Simulation summary

The (110) surface of InGaBi2 [I-42d] (4.6 Å film) was studied in PBEsol, where its electron affinity χ equals 3.75 eV. Within r2SCAN, the AlAsGaP(11-20) surface [P3m1, No. 156] (d_slab = 7.8 Å) is found to have an electron affinity χ of 3.84 eV. The (010) surface of imiterite (Ag2HgS2) [P21/c] (7.9 Å film) was studied in mTASK, where its electron affinity χ equals 3.49 eV. Within r2SCAN, the AsLaPt(110) surface [I4_1md, No. 109] (d_slab = 7.4 Å) is found to have an electron affinity χ of 3.46 eV. Within LDA+U, the (010) surface of LiMnF4 [P21/c] (11.6 Å film) is found to have an electron affinity χ of 5.98 eV. The (11-20) surface of InAl4AsSb4 [R3m] (8.7 Å film) was studied in LDA, where its electron affinity χ equals 4.20 eV. Within HISS, the AsCd4ISe2(100) surface [I-42m, No. 121] (d_slab = 15.6 Å) is found to have an electron affinity χ of 3.66 eV. the Al5AsP3Sb(11-20) surface [R3m, No. 160] (d_slab = 8.0 Å) was studied in HSE06, where its electron affinity χ equals 4.11 eV. the CdMg2O4Zn(11-20) surface [P3m1, No. 156] (d_slab = 5.0 Å) was studied in LDA, where its electron affinity χ equals 4.21 eV. A 2D form of CuF12V2 [P-1, No. 2] (1L) was studied in LDA, where its electron affinity χ equals 7.86 eV. Within r2SCAN, a neutral selenium-site vacancy (next to 1 Sn and 2 Ti) in a sheet of Se8SnTi2Zr (24-atom simulation cell) (remark: doubtful) is found to have an electron affinity χ of 5.30 eV. the CdPb2S3(001) surface [Cmcm, No. 63] (d_slab = 8.7 Å) was studied in PBEsol, where its electron affinity χ equals 3.66 eV. the N2SZr2(11-20) surface [P-3m1, No. 164] (d_slab = 7.2 Å) was studied in TPSS, where its electron affinity χ equals 3.18 eV. Within LDA, the Br3CsPd(110) surface [C2/c, No. 15] (d_slab = 12.7 Å) is found to have an electron affinity χ of 4.29 eV. Within LDA, the As2CdSr2(100) surface [Cmc2_1, No. 36] (d_slab = 8.8 Å) is found to have an electron affinity χ of 3.15 eV. Within HSEsol+SOC, a 2D form of GeTe6Ti [C2/m, No. 12] (1L) is found to have an electron affinity χ of 4.32 eV.